Calculated properties

Crystal & Space group & System & Functional & Result \\
\hline
SrGaGe & No. 194 & r2SCAN structure & r²SCAN & ballistic conductance per area (across the (0001) plane) 0.314 ×10¹⁵ S/m²; ballistic conductance per area (across the (10-10) plane) 0.224 ×10¹⁵ S/m²; ballistic conductance per area (across the (11-20) plane) 0.223 ×10¹⁵ S/m²; ballistic conductance per area (across the (10-11) plane) 0.231 ×10¹⁵ S/m² \\
otherwise H-covered Si(110) & - & band of the bend of SiH bonded to three Si (mixed with the twist of SiH2 bonded to C and Si; 5 modes per cell) at the reacting site before the step SiH2CH3* → SiH* + CH4(g) (at two bonded surface atoms (Si-SiH2CH3 and Si-H)), 1.3 nm² cell & r2SCAN+rVV10 & share of the named motion in the band 77 % \\